First-principles data

atomic Cl adsorbed on Si-terminated CoSi2(111) precovered with 0.7 iPr-dad per nm² (1.49 nm² cell, iPr-dad: 1,4-diisopropyl-1,4-diazabutadiene) was studied in RPBE//rev-vdW-DF2 (remark: the same calculation in rev-vdW-DF2 missed its lab check on clean surfaces), where its adsorption energy (negative if bound) equals -2.87 eV. P migration by the interstitial mechanism in Ru2Al3 (space group I4/mmm) (at the highest saddle for diffusion within the (001) plane, P next to 3 Al and 2 Ru, host Al displaced off the lattice sites) was studied in r²SCAN (remark: rough, from a coarse k-mesh), where its relaxation volume equals 21.0 Å³. the gas-phase dissociative electron attachment e⁻ + Y(NH2)(NEtMe)2 → Y(NEtMe)2 + NH2⁻ was studied in B2GP-PLYP-D3(BJ)//ωB97X-D3(BJ) (remark: not checked against measurements), where its thermochemical threshold energy at 0 K equals 3.51 eV. Within HSE06 on r2SCAN geometries, an O atom (bonded to 2 In and 1 Zn; to 3 In and 1 Zn without the defect; 2.42 Å from the defect) at an O vacancy (charge +2; the missing O was bonded to 3 In and 1 Zn; nearest metals In at 2.0 Å, Zn at 2.2 Å, In at 2.4 Å, In at 2.5 Å and In at 3.5 Å) in a-InZnO (In:Zn = 1:1) (remark: such values missed their lab check; a learned potential made the glass) is found to have a quadrupole coupling C_Q of ¹⁷O of 4.63 MHz.